Simulation summary

Crystal	Space group	Theory	Mixing enthalpy with respect to Fddd La2Te3 and Fddd La2S3 [meV per atom]
La8Te11S	C2	DFT-HSE06	10.04